Computed values

* Au2CsI4Tl (No. 23), on the lattice of RbTlAu2I4: LC-ωPBE theoretical electronic band gap 8.4 eV
* FOP (No. 4): HSE06+D3 theoretical electronic band gap 5.3 eV
* IrV7 (No. 229): hybrid DFT (HSE06) theoretical electronic band gap 0.0 eV
* Bi3Mg4Rb (No. 123): DFT (LDA) theoretical electronic band gap 0.4 eV
* MnZn3Te4 (R3m), spins parallel: TPSSh theoretical electronic band gap 1.5 eV
* GeLi9Mg2O3 (No. 164): hybrid DFT (HSE06) theoretical electronic band gap 0.0 eV
* B4MgSi (No. 191): HSE12 theoretical electronic band gap 0.0 eV
* NiPtTa2 (No. 25), at 2 GPa: HSE03+SOC theoretical electronic band gap 0.0 eV
* Zr4Co3NiSi4 (Pm), +0.75% shear strain between [010] and [001]: DFT (r2SCAN) theoretical electronic band gap 0.0 eV
* C6N12O16 (No. 14), at 1 GPa: HSE06+D3 theoretical electronic band gap 4.1 eV
* Mo2S2SeTe (No. 156), -2% biaxial strain in the (0001) plane: HSE03 theoretical electronic band gap 0.9 eV
* La2OsRhSi4 (Amm2): DFT (r2SCAN) theoretical electronic band gap 0.0 eV
* BiBrClO4SbSr2 (No. 6), at 8 GPa: HSE12s theoretical electronic band gap 4.3 eV
* As2TeZr2 (No. 71): DFT (r2SCAN) theoretical electronic band gap 0.0 eV
* AlGaK4Li2P4 (No. 23), at 8 GPa: PBE0 theoretical electronic band gap 3.4 eV
* Y3Pd2Zn4 (C2/m): DFT-PBEsol theoretical electronic band gap 0.0 eV
* MnNi6Sn (No. 123): PBEsol+DMFT theoretical electronic band gap 0.0 eV
* C13H10N4O5 (No. 5): PBEsol+D3(BJ) theoretical electronic band gap 1.9 eV
* Cl2I2MgTl2 (No. 139), at 1.5 GPa: AK13 theoretical electronic band gap 4.6 eV
* CuMo7 (No. 123): DFT (LDA) theoretical electronic band gap 0.0 eV
* Co2CuNiSn4 (No. 12): HISS theoretical electronic band gap 0.0 eV
* 3C-metallic silver, -0.75% biaxial strain in the (110) plane: hybrid DFT (HSE06) theoretical electronic band gap 0.0 eV [lab value: unstrained Ag (Fm-3m): band gap = 0 eV (a metal, no gap)]
* Ag2Cu3In (No. 5), on the lattice of Ag2Au3In: DFT (r2SCAN) theoretical electronic band gap 0.0 eV
* B4Ir2Ti (No. 71): SCAN+rVV10 theoretical electronic band gap 0.0 eV